First-principles data

Task: estimate the ωB97M-V//ωB97X-D3(BJ) result for the gas-phase dissociative ionization e⁻ + InF3(SMe2) → InF2(SMe2) + F⁺ + 2 e⁻ (remark: not checked against measurements).
Answer: thermodynamic threshold energy at 0 K 22.14 eV

Q: What does DFT (r2SCAN) give for Mg-substituted GaN (P63mc, Ga-site dopant fraction 1.39%, dopant density 6.1×10²⁰ cm⁻³) (periodic dopants in charge state q = 0, undoped lattice parameters from r2SCAN) (remark: not checked against measurements)?
A: The mean lattice strain Δa/a on cell relaxation is 0.050 %, the c-axis lattice strain upon cell relaxation is 0.064 %, the in-plane lattice strain (⊥ c) on relaxing the cell is 0.043 %, the fractional lattice constant change divided by dopant number density is 0.82 Å^3 and the calculated ΔEg from dopant-induced strain only is -0.011 eV.

Task: estimate the HSE06 on r2SCAN+rVV10 geometries result for polar orthorhombic (Pca21) ZrO₂ with Ce on 6.25% of the cation sites (on a (111) polar-phase template at -2% epitaxial strain, in its own energetically favored orientation, one Zr₃₀Ce₂O₆₄ quasirandom configuration) (remark: not checked against measurements).
Answer: energy referenced to the polar Pca21 film -0.3 meV per formula unit

Q: What does r2SCAN+rVV10 give for the band of the Sn-O stretch of OH bonded to Sn (mixed with the torsion of OH bonded to Sn; 6 modes per cell) on hydroxylated rutile SnO2(110), with 4.7 terminal OH and 4.7 bridging OH per nm² (1.3 nm² cell) (remark: such values missed their lab check in r2SCAN+rVV10)?
A: The intensity-weighted harmonic frequency ΣI_iω_i/ΣI_i is 544 cm^-1 and the harmonic frequency ω of the deuterated analog (D for H) is 531 cm^-1.

Task: estimate the optB88-vdW//rev-vdW-DF2 result for the ligand-dissociation step Ru(cyclo[CCHCHCHCH])* ⟶ Ru* + cyclo[CCHCHCHCH]* at the Ru(101̄1) surface (remark: this method puts whole depositions too far uphill).
Answer: energy of reaction with all species adsorbed separately 0.01 eV

Task: estimate the HSE06 (partly with r2SCAN force constants) + T-matrix and Boltzmann transport result for a vacant As lattice site in cubic BAs (N_defect = 1e20 cm^-3, charge state +1, free-carrier scattering omitted) (remark: the same calculation in r2SCAN missed its lab check on dopants that give free carriers; from a small supercell, whose images affect the defect strongly; a lower structure may have been missed; this charge state may not be the stable one).
Answer: κL at 200 K 132 W/mK, κL at 400 K 82.4 W/mK and κL at 600 K 66.0 W/mK

Q: What does hybrid DFT (HSE06) give for H_i near the interface of Si₀.₅Ge₀.₅ pseudomorphically grown on Si(001) (4.1 Å deep in the Si from interface 1, bonds to 2 Si at charge +1 vs. 1 Si at charge -1) (remark: one site in one model)?
A: The total spin magnetization in charge state +1 is 0.00 μB, the shortest interatomic distance from the H atom to a bonded neighbour, Si, charge state +1 is 1.587 angstrom and the IAO charge on the hydrogen atom (q = +1) is -0.14 e.

Q: What does transition-state theory on ωB97M-V//PBE0-D3(BJ) give for the gas-phase reaction SbH2(NEt2) → SbH3 + EtN=CHMe (remark: not checked against measurements)?
A: The log10[k∞(200 °C)/s⁻¹] is -15.9, the log10[k∞(300 °C)/s⁻¹] is -10.8 and the log10[k∞(400 °C)/s⁻¹] is -7.1.

Task: estimate the RPBE result for palladium on the cobalt site at the prism-plane a-type edge dislocation in Co (space group P6₃/mmc, #194) (b = 1/3⟨11-20⟩, line direction [0001], slip plane (11̄00), one defect per 8.2 Å of dislocation line).
Answer: nearest-neighbor distance of Pd at the dislocation core 2.52 angstrom, Löwdin charge on Pd at the dislocation core -0.04 e, local magnetic moment of Pd at the dislocation core (Hirshfeld partitioning) 0.23 μB, distance r from the core center, most stable site 1.4 angstrom and excess Voronoi volume of its most stable site in the clean dislocation core 18.3 %

Q: What does DFT (LDA) give for a cell of 16 MgO formula units in the NaCl structure with 1 Be substituting for Mg ((111) film at -2% biaxial strain, space group Cm, pseudocubic axes a ≤ b ≤ c, single domain at 0 K and fixed strain) (remark: the same calculation in r2SCAN+rVV10 missed its lab check; r2SCAN+rVV10 misses the rise in permittivity seen in real (Be,Mg)O films)?
A: The smallest principal component of the static permittivity tensor is 9.11, the median eigenvalue of the static permittivity tensor εs is 9.23 and the static dielectric constant κ along the highest-permittivity principal axis is 10.3.

Task: estimate the LAK on r2SCAN geometries result for an O atom (neighbours Zn at 1.93 Å (which has 4 O), Zn at 2.10 Å (4 O), In at 2.13 Å (5 O), In at 2.42 Å (4 O); 3.05 Å from the defect) at an O vacancy holding one H (charge -1; as H on metal; the missing O was bonded to 2 In and 2 Zn; nearest metals In at 1.6 Å, In at 1.9 Å, In at 2.5 Å, Zn at 2.5 Å and Zn at 2.8 Å) in amorphous In-Ga-Zn oxide (In:Ga:Zn = 5:1:6) (remark: such values missed their lab check; a learned potential made the glass; it may ionize in a larger cell; metals trap two of the electrons, and in HSE06 such forms are almost never as stable as charge +1; includes a lasting rearrangement of the glass).
Answer: ¹⁷O quadrupole coupling C_Q (eQV_zz/h) -2.36 MHz and electric-field-gradient (EFG) asymmetry η 0.64

Task: estimate the rev-vdW-DF2 result for the reaction H2* + Cl* → HCl* + H* on Ru/Si-terminated CsCl-type RuSi(110).
Answer: hydrogen–hydrogen distance in the transition structure (bond being broken) 1.17 angstrom, r(H···Cl) of the newly forming bond in the transition structure 1.51 angstrom, rigid-slab imaginary frequency at the first-order saddle point, given as a positive number 762 cm^-1, net charge on the adsorbate at the saddle point (Bader partitioning) -0.34 e and ZPE correction to Ea,fwd -0.09 eV

Q: What does HSE06-D3(BJ) give for the band of the Si-N stretch of NH2 bonded to Si (mixed with the motion of the slab's own bonds; 3 modes per cell) on β-Si₃N₄(101̄0) with 4.5 NH₂/nm² and 4.5 NH/nm² (1.3 nm² surface cell) (remark: not checked against measurements)?
A: The infrared intensity I⊥ (per cell, field perpendicular to the surface plane) is 230 km/mol.

Task: estimate the ωB97M-V//ωB97X-D3(BJ) result for gaseous Mg(NHtBu) (name: (tert-butylamido)magnesium) (remark: not checked against measurements).
Answer: first adiabatic ionization energy (cation relaxes to a rearranged structure) 6.50 eV

Q: What does r2SCAN-D4//ωB97X-D3(BJ) give for the gas-phase ligand exchange NbBr5 + Si2H6 → NbHBr4 + SiH3SiH2Br (remark: not checked against measurements)?
A: The singlet TS enthalpy relative to isolated reactants (T = 298 K) is 65.7 kJ/mol.

Q: What does ωB97M-V//r2SCAN+rVV10 give for GaMe3 adsorbed on α-cristobalite SiO2(101) with 2.4 OSiMe3 and 2.4 OH per nm² (coverage 0.61 per nm², intact) (remark: not checked against measurements; distant slab atoms move, so it may depend on the cell's size; one of several forms of this termination)?
A: The electronic adsorption energy ΔE_ads, exothermic negative is -0.75 eV.